- Sn2SSe2Te in Pm, sheet, 2 layers: r2SCAN+rVV10 (remark: doubtful) CBM depth below vacuum 5.67 eV
- NiRu in P4/mmm, (110) surface, 7.2 Å film: PBEsol WF 5.09 eV
- Si2CGe in R3m, under +0.5% of biaxial strain in the (0001) plane (on the ordered crystal's own axes): vdW-DF-C09 density of electronic states g(E) within roughly 0.4 eV on either side of the Fermi level 0.196 states/eV per atom
- alpha-SnO in P4/nmm, In substituting for Sn, 1 in 16: PBE+D3(BJ) density of electronic states g(E) within roughly 0.4 eV on either side of the Fermi level 0.095 states/eV per atom
- Mo5B6 in Cmmm: WC density of electronic states g(E) within roughly 0.4 eV on either side of the Fermi level 0.406 states/eV per atom
- rock-salt magnesium selenide, As replacing Se, 1 in 16: r2SCAN unit cell dimension a 5.467 Å, average nearest-neighbor distance at the 6-coordinate dopant site 2.706 Å, relative change in volume per atom 0.176 %
- TiPtSi2 in Pm: PBEsol unit cell dimension a 5.592 Å, unit cell dimension b 3.375 Å, unit-cell parameter c 12.86 Å
- Sc5InN6 in P-3m1, neutral Sc vacancy (site 3 of 3), 48-atom cell, from the pure elements: LDA (remark: doubtful: it includes the strain energy of another functional's geometry) E_f 10.20 eV